Simulation summary

formula  case  theory  remark  trap depth Ec − Et (-/0) [eV]  trap depth Ec − Et (2-/-) [eV]  trap level Et − Ev (-/0) [eV]  trap level Et − Ev (2-/-) [eV]
interstitial O in a-InGaZnO₄ at a reduced density of 4.75 g/cm³  site with a peroxo group for q = 0, binding Ga (1.91 Å) and In (2.21 Å) through one O, Zn (2.06 Å) and In (2.22 Å) through the other  DD-PBE0  a learned potential made the glass; not checked against measurements, and a related check on crystals missed; a single hole may be bound too weakly; one site in one model; a lower form of another sort isn't counted  1.42  1.98  2.36  1.80